{"formula": "wurtzite gallium(III) nitride", "sg": "P6_3mc, #186", "case": "complex formed by a Li-on-Ga substitution and a S-on-N substitution (LiGa–SN), charge 0, spin 1/2, about Cs symmetry, nucleus: Ga with 4 N at 1.94 to 1.95 Å, 3.52 Å from the atom with the most spin", "xc": "DD-PBE0 on HSE06 geometries", "remark": "the isotropic part lacks core polarization", "⁶⁹Ga isotropic hyperfine coupling [MHz]": -10.3, "b(⁶⁹Ga) (axial hf term, A∥ = a + 2b) [MHz]": 0.47}
{"formula": "β-Ga2O3", "sg": "C2/m", "case": "vanadium (V, which isn't a vacancy) on Ga's site, charge 0, spin 1, on the Ga site with 6 O at a mean 2.00 Å, about Cs symmetry, nucleus: Ga with 6 O at 1.94 to 2.08 Å, 3.11 Å from the atom with the most spin, mean of 2 alike", "xc": "HSE", "remark": "the isotropic part lacks core polarization", "⁶⁹Ga isotropic hyperfine coupling [MHz]": 18.2, "b(⁶⁹Ga) (axial hf term, A∥ = a + 2b) [MHz]": 0.79}